Formula  Space group  Functional  Elastic constant C11 [GPa]  Elastic constant C12 [GPa]  Elastic constant C13 [GPa]  Elastic constant C33 [GPa]  Elastic constant C44 [GPa]  Elastic constant C66 [GPa]
tetragonal La2YAl  #123  DFT-r2SCAN  76.5  14.6  29.6  77.9  38.0  29.6